Calculated properties

RPBE//r2SCAN+rVV10 gives the etch step (*O)3SiCl + HCl(g) + H2O(g) → (*O)2SiCl2 + *OH + H2O(g) (HCl breaking the Si-O back bond, with H2O as the proton's relay) on α-cristobalite SiO<sub>2</sub>(101) surface with a coverage of 4.9 Cl/nm² (1.63 nm² supercell) (remark: not checked against measurements; a better way to the gas may need less) an E<sub>des</sub> of the gaseous product of -0.05 eV.